{"compound": "InSbS2", "space_group": "R3m", "method": "rVV10", "remark": "doubtful", "average electron effective mass [mₑ]": 0.35}
{"compound": "sodium carbodiimide", "space_group": "C2/m", "system": "ε_biax = -1% in the (001) plane", "method": "PBEsol", "average electron effective mass [mₑ]": 0.68}
{"compound": "ordered CaHf0.5Ti0.5O3", "space_group": "P4/mbm", "method": "PBEsol", "remark": "doubtful", "average electron effective mass [mₑ]": 0.72}
{"compound": "lead metaantimonate", "space_group": "P-31m", "system": "ε_biax = -4.5% in the (0001) plane", "method": "r²SCAN", "average electron effective mass [mₑ]": 0.37}
{"compound": "LiCuZnHfS4", "space_group": "P222", "system": "+1% uniaxial strain along [010]", "method": "TPSS", "average electron effective mass [mₑ]": 0.51}
{"compound": "W3MoS8", "space_group": "Imm2", "system": "-3% biaxial strain in the (010) plane, other dimensions held", "method": "GFN1-xTB (tight binding)", "remark": "doubtful: it relaxed to a cell whose proportions differ from the given one's by over 8%", "average electron effective mass [mₑ]": 0.84}
{"compound": "Be3N2", "space_group": "P63/mmc", "system": "+3% biaxial strain in the (0001) plane, other dimensions held", "method": "rMS-RPBEl", "average electron effective mass [mₑ]": 0.34}
{"compound": "ZrSnS2Se2", "space_group": "P3m1", "system": "ε_biax = +2.4% in the (0001) plane", "method": "rev-vdW-DF2", "average electron effective mass [mₑ]": 0.46}
{"compound": "α-cristobalite silicon(IV) oxide", "system": "shear strain of +4.5% between the [001] and [110] directions", "experiment": "SiO2 (amorphous): electron mass = 0.5 m_e (film, tunnelling effective mass, thermally grown thin oxide, Fowler-Nordheim tunnelling)", "method": "HSE06", "average electron effective mass [mₑ]": 0.55}
{"compound": "higher manganese silicide Mn4Si7", "system": "uniaxially strained by +1.6% along [001]", "method": "r²SCAN", "average electron effective mass [mₑ]": 1.76}
{"compound": "h-BN", "space_group": "P63/mmc", "system": "-1.5% biaxial strain in the (0001) plane", "method": "GFN1-xTB (tight binding)", "average electron effective mass [mₑ]": 0.71}
{"compound": "K2HgSiTe4", "space_group": "I-42m", "system": "+1.5% uniaxial strain along [001], other dimensions held", "method": "PBEsol", "average electron effective mass [mₑ]": 0.31}
{"compound": "C2H12Ga2N2", "space_group": "P21/c", "method": "r2SCAN+D4+SOC", "average electron effective mass [mₑ]": 1.09}
{"compound": "rhombohedral ScCuO2", "system": "ε_biax = +3% in the (11-20) plane", "method": "HSE06", "average electron effective mass [mₑ]": 0.74}
{"compound": "C4S6", "space_group": "P2_1/c", "method": "LDA", "average electron effective mass [mₑ]": 1.22}
{"compound": "Pb2ZnS2Se", "space_group": "Cmc2_1", "system": "ε_biax = -1% in the (001) plane", "method": "WC", "average electron effective mass [mₑ]": 0.37}